Computed values

| formula | case | method | remark | quadrupole coupling C_Q of ⁷¹Ga [MHz] | field-gradient asymmetry η |
|---|---|---|---|---|---|
| amorphous InGaZnO4 quenched at 3 K/ps | Ga atom (neighbours O at 1.86, 1.86, 2.10 and 2.12 Å; H at 1.61 Å; nearest metal Zn at 3.09 Å; 1.5 Å from the defect) at an O vacancy holding one H (charge +1; as H on metal; the missing O was bonded to 1 In and 2 Ga; nearest metals Ga at 1.5 Å, Ga at 2.0 Å, In at 2.5 Å, In at 3.2 Å and Ga at 3.6 Å) | r²SCAN | such values missed their lab check; a learned potential made the glass; includes a lasting rearrangement of the glass | 18.8 | 0.47 |